* Mg14CuGa (P-6m2): DFT-r2SCAN optical absorption per unit volume of a small spherical particle in water between 400 and 700 nm 5.3 μm²/μm³, optical absorption per unit volume of a small spherical particle in water between 700 and 1350 nm 1.4 μm²/μm³
* NbRuPd2 (Pmma): DFT-r2SCAN optical absorption per unit volume of a small spherical particle in water between 400 and 700 nm 8.0 μm²/μm³, optical absorption per unit volume of a small spherical particle in water between 700 and 1350 nm 3.1 μm²/μm³
* monoclinic La3IrBiO (P21/m): r2SCAN+rVV10 optical absorption per unit volume of a small spherical particle in water between 400 and 700 nm 13 μm²/μm³, optical absorption per unit volume of a small spherical particle in water between 700 and 1350 nm 5.1 μm²/μm³
* orthorhombic Mo4BeB3 (Pmm2): DFT-r2SCAN optical absorption per unit volume of a small spherical particle in water between 400 and 700 nm 14 μm²/μm³, optical absorption per unit volume of a small spherical particle in water between 700 and 1350 nm 4.9 μm²/μm³
* Ca3Zn2Sn (Cmmm): DFT-r2SCAN optical absorption per unit volume of a small spherical particle in water between 400 and 700 nm 27 μm²/μm³, optical absorption per unit volume of a small spherical particle in water between 700 and 1350 nm 6.9 μm²/μm³
* trigonal Y3ZnIn2 (P-3m1): DFT-r2SCAN optical absorption per unit volume of a small spherical particle in water between 400 and 700 nm 14 μm²/μm³, optical absorption per unit volume of a small spherical particle in water between 700 and 1350 nm 3.6 μm²/μm³
* Ca5Ni3 (I4/mcm): DFT-r2SCAN optical absorption per unit volume of a small spherical particle in water between 400 and 700 nm 24 μm²/μm³, optical absorption per unit volume of a small spherical particle in water between 700 and 1350 nm 6.5 μm²/μm³
* hexagonal Ti2NiAs2 (P63/mmc): DFT-r2SCAN optical absorption per unit volume of a small spherical particle in water between 400 and 700 nm 15 μm²/μm³, optical absorption per unit volume of a small spherical particle in water between 700 and 1350 nm 5.6 μm²/μm³
* monoclinic Sc6C2O (C2/m): DFT-r2SCAN optical absorption per unit volume of a small spherical particle in water between 400 and 700 nm 22 μm²/μm³, optical absorption per unit volume of a small spherical particle in water between 700 and 1350 nm 8.4 μm²/μm³
* orthorhombic La3Ag4Zn4 (Immm): DFT-r2SCAN optical absorption per unit volume of a small spherical particle in water between 400 and 700 nm 34 μm²/μm³, optical absorption per unit volume of a small spherical particle in water between 700 and 1350 nm 4.2 μm²/μm³
* cubic MnRuIrAl (F-43m): DFT-r2SCAN optical absorption per unit volume of a small spherical particle in water between 400 and 700 nm 10 μm²/μm³, optical absorption per unit volume of a small spherical particle in water between 700 and 1350 nm 4.1 μm²/μm³
* Ta6NbRu (I4/mmm): DFT-r2SCAN optical absorption per unit volume of a small spherical particle in water between 400 and 700 nm 12 μm²/μm³, optical absorption per unit volume of a small spherical particle in water between 700 and 1350 nm 4.2 μm²/μm³